hcp Co [No. 194], (0001)-oriented surface, 14.1 Å thick film by MEAM (force field) => γ_surf 2.10 J m⁻²; vs experiment: Co (β (HCP), P63/mmc): mean surface energy = 2.1 J/m²
GeSiO4 [Cmmm], (100) surface, 12.1 Å film by MACE-MPA-0 (machine-learned potential) => γ_surf 1.09 J m⁻²
wurtzite CdS, (101̄0)-oriented surface, 10.7 Å thick film by DFT (LDA) => γ_surf 0.48 J m⁻²
β-Si₃N₄, (0001)-oriented surface, 5.8 Å thick film by DFT (PBEsol) => γ_surf 2.77 J m⁻²; vs experiment: Si3N4 (phase not stated): mean surface energy = 1.8 J/m² (clean powder)
Ru, (101̄0)-oriented surface, 14.1 Å thick film by MACE-MPA-0 (machine-learned potential) => γ_surf 2.87 J m⁻²
Mg2Cu [Fddd], (010) surface, 8.9 Å film by EAM (force field) => γ_surf 0.65 J m⁻²
ordered Hg₀.₅Zn₀.₅Te [No. 160], (112̄0)-oriented surface, 6.8 Å thick film by DFT (PBE) => γ_surf 0.16 J m⁻²
rutile GeO₂, (110)-oriented surface, 12.5 Å thick film by revPBE+D3 (remark: doubtful: it includes the strain energy of another functional's geometry) => γ_surf 1.12 J m⁻²
TaAs [No. 109], (100)-oriented surface, 5.2 Å thick film by PET-OMat-S (machine-learned potential) => γ_surf 2.23 J m⁻²
ReRu [No. 166], (112̄0)-oriented surface, 8.1 Å thick film by PET-OMAD-S (machine-learned potential) => γ_surf 3.24 J m⁻²
MgSiO₃ perovskite, (100)-oriented surface, 9.9 Å thick film by DFT (PBE) (remark: doubtful: it includes the strain energy of another functional's geometry) => γ_surf 1.36 J m⁻²
HfTiN2 [P4/mmm], (110) surface, 8.8 Å film by DFT (PBE) (remark: doubtful: it includes the strain energy of another functional's geometry) => γ_surf 1.40 J m⁻²
orthorhombic MgGeN₂, (010)-oriented surface, 13.2 Å thick film by DFT (PBEsol) => γ_surf 1.80 J m⁻²
TiNiGe₂ [No. 31], (110)-oriented surface, 9.8 Å thick film by DFT (r2SCAN) => γ_surf 0.75 J m⁻²
CaFeCoP2 [I-4m2], (100) surface, 3.8 Å film by DFT (LDA) (remark: doubtful) => γ_surf 2.02 J m⁻²
InGaPSb [R3m], (11-20) surface, 4.3 Å film by DFT (PBE) => γ_surf 0.22 J m⁻²
Mo3TlTe3 [P63/m], (10-10) surface, 8.2 Å film by DFT (PBEsol) => γ_surf 0.14 J m⁻²
In2Al3PAs4 [Imm2], (010) surface, 6.2 Å film by DFT (PBEsol) => γ_surf 0.78 J m⁻²
CoAl₂ [No. 139], (001)-oriented surface, 8.3 Å thick film by DFT (PBE) => γ_surf 1.68 J m⁻²
Sr₃AlN₃ [No. 176], (0001)-oriented surface, 10.7 Å thick film by DFT (PBEsol) => γ_surf 0.58 J m⁻²
c-BN, (110)-oriented surface, 14.0 Å thick film by DFT (PBEsol) => γ_surf 3.20 J m⁻²
orthorhombic NiGe [Pnma], (100) surface, 7.9 Å film by PET-OMat-S (machine-learned potential) => γ_surf 1.63 J m⁻²
SrHfRu₄Si₄ [No. 12], (010)-oriented surface, 6.2 Å thick film by PET-MAD-S 1.6 (machine-learned potential) => γ_surf 2.18 J m⁻²
MgCd₂PAs [No. 156], (112̄0)-oriented surface, 4.2 Å thick film by PET-OMat-S (machine-learned potential) => γ_surf 0.43 J m⁻²